Computed values

At the DD-r2SCAN level, hafnium-site molybdenum in monoclinic HfO2 (P2_1/c) (net magnetization 1 μB (q = -3), 0 μB (q = -4), metastable geometry for q = -3) (remark: one charge is never the lowest (negative U)) shows a transition level above valence band (-3/-4) of 6.20 eV and a transition level below conduction band (-3/-4) of 0.38 eV. At the DFT (r2SCAN) level, oxygen interstitial close to the amorphous Al2O3/amorphous InGa3Zn2O8 interface (1.2 Å into the amorphous Al2O3 from interface 2, bonded to 1 Ga + 1 O + 1 Zn at charge +2, bonded to 2 Al + 1 Zn at charge -2, Fermi level at the VBM of amorphous InGa3Zn2O8, against O2 molecules) (remark: one site in one model; includes a wider rearrangement of the stack; not converged with the cell's size; not checked against measurements) shows a formation energy (charge -2) of 2.96 eV.